DFT results

a-In–Ga–Zn–O with cation ratio In:Ga:Zn = 1:3:2, Zn atom (bonded to 5 O; 3.83 Å from the defect) at interstitial H (charge -1; as a hydroxyl; nearest metals Ga at 2.4 Å, Zn at 2.4 Å, In at 2.7 Å, Ga at 3.0 Å and Ga at 3.0 Å) by HSE06 on r2SCAN geometries (remark: such values missed their lab check; a learned potential made the glass; metals trap two of the electrons, and in HSE06 such forms are almost never as stable as charge +1) → ⁶⁷Zn NMR quadrupolar coupling parameter C_Q -18.8 MHz
bond-breaking step MoOCl3* → MoOCl2* + Cl* on zinc-precovered molybdenum (110), 14.3 Zn nm⁻², 1.12 nm² cell by rev-vdW-DF2 → Mo-Cl bond length in the transition state (breaking bond) 3.20 Å, transition-state imaginary-mode wavenumber with immobile slab atoms, sign dropped 73 cm-1, q_Bader(ads) at the TS -1.04 e, ZPE correction to Ea,fwd -0.02 eV
surface reaction cyclo[CCCHCH2CHCCHCH](a) → CCHCH2CHCCHCHC(a) on the Pt(111) facet by harmonic transition-state theory on RPBE//rev-vdW-DF2 → log10(k1/s⁻¹), forward step, T = 200 °C 3.5, log10(k1/s⁻¹), forward step, T = 300 °C 5.2, log10(k1/s⁻¹), forward step, T = 400 °C 6.5, 300 °C reverse rate constant, log10(k/s⁻¹) -2.4
wurtzite AlN [P63mc], Ca on Al's site next to Hf on Al's site, charge -1, spin 1/2, about C1 symmetry, nucleus: Al with 4 N at 1.87 to 1.90 Å, 5.33 Å from the atom with the most spin by DFT-HSE06 (remark: the isotropic part lacks core polarization) → ²⁷Al principal hyperfine constant Aii (smallest in magnitude) 29.1 MHz, intermediate-magnitude principal component of A(²⁷Al) 29.1 MHz, principal ²⁷Al hyperfine coupling of largest magnitude 32.8 MHz
zinc-blende Si0.5Ge0.5, nickel atom occupying a silicon lattice site, an ordered alloy, charge -2, spin 1, about C3v symmetry, nucleus: Ni with 4 Ge at 2.33 Å, part of the defect and with the most spin by PBEsol on HSE06 geometries (remark: not checked against measurements; not a gapped ground state in this method) → ⁶¹Ni quadrupole coupling constant -14.3 MHz
alpha-aluminum oxide [R-3c, No. 167], complex of a hafnium atom occupying an aluminum lattice site and the hydrogen interstitial, net spin 0 μB at charge +2 and 1 μB at charge +1, in a metastable form at charge +1 by DD-r2SCAN (remark: one charge is never the lowest (negative U); the pair isn't bound at some charges) → ΔQ (+2/+1) 1.23 amu^½ Å, maximum atomic displacement between charge states +2 and +1 0.10 Å
amorphous SiO2 with 4.1 OH per nm², band of the Si-O stretch of OH bonded to Si (mixed with the bend of OH bonded to Si; motion of the slab's own bonds; the higher in wavenumber of 2 such; one mode per cell) at the reacting site before the step O-H* + O-Hf(NEtMe)3* → (O)2Hf(NEtMe)2* + HNEtMe (earlier: Hf(NEtMe)4 binds at O-H and loses NEtMe as HNEtMe), 1.5 nm² cell by r2SCAN+rVV10 (remark: one small patch, and a learned potential made the glass) → d_avg of the bonds involved in the stretching mode 1.602 Å, Cartesian interatomic force constant along the bond 29.9 eV/Å², participation of the named motion in the band 47 %
interstitial molecular O2 in amorphous In-Ga-Zn-O with In:Ga:Zn of 1:1:2, mean over sites beside voids by HISS (remark: a learned potential made the glass; not checked against measurements; it may sooner change its charge at most sites; a lower hop is often missed; one hop doesn't show how mobile it is; the sites that gave a value needn't be typical) → lowest Em (single O2 hop, q = 0) 1.88 eV